1. W2RuN (P63/mmc), (10-10) surface: r2SCAN surface energy 2.29 J/m²
2. CdPbBr₄ (P2/c, #13), (101) surface: r²SCAN+rVV10 surface energy 0.21 J/m²
3. GdSb₈B₇F₆₄ (Cm, #8), (021) surface: r²SCAN+rVV10 (remark: perhaps lowered by a distortion) surface energy 0.12 J/m²
4. ordered Mg₀.₇₅Zn₁.₂₅PtO₄ (P2/m, #10), (100) surface: r2SCAN surface energy 1.64 J/m²